Computed values

r²SCAN gives an orthorhombic Ti2GeSi3(110) slab (C2221, No. 20) (top layer 2 Si, then 2 Ti) a direction-averaged surface stress (tensile positive) of 0.2 N/m.
r²SCAN predicts that the (100) surface of BaAu (Pnma) (ending in Ba over Au) has a direction-averaged surface stress (tensile positive) of 0.8 N/m.
r²SCAN gives a cubic PtHg4(100) slab (Im-3m, No. 229) (top layer a half layer of Hg, then Pt) a direction-averaged surface stress (tensile positive) of -0.7 N/m.
r²SCAN predicts that a rhombohedral NaYbS2(10-11) slab (R-3m, No. 166) (top layer a half layer of Na, then S) has a direction-averaged surface stress (tensile positive) of 0.2 N/m.
r2SCAN+rVV10 predicts that the (110) surface of antiperovskite Ba3SnO (Pm-3m) (ending in half a plane of Ba over BaSnO) has a direction-averaged surface stress (tensile positive) of 0.7 N/m.
r²SCAN predicts that the (110) surface of β-MgMoO4 (C2/m) (ending in O over O and Mg) has a direction-averaged surface stress (tensile positive) of 1.3 N/m.
r2SCAN+rVV10 gives a tetragonal In2GeSe(110) slab (I-42d, No. 122) (top layer In, then GeSe) a direction-averaged surface stress (tensile positive) of 0.5 N/m.
r²SCAN predicts that the (0001) surface of LaInPO (R-3m) (ending in O over La) has a direction-averaged surface stress (tensile positive) of 3.4 N/m.